Simulation summary

PBEsol run on interstitial O atom at the boundary between fcc Cu grains meeting on (1 -4 1)/(-11 -4 5), asymmetric Σ27, 35.4°, MLIP stability rank 1/91 (rank 1 most stable), solute coverage 1.23 atoms/nm² (remark: not checked against measurements) finished: energy change on moving the solute from its most stable site in bulk Cu to this site (negative if bound) = -1.32 eV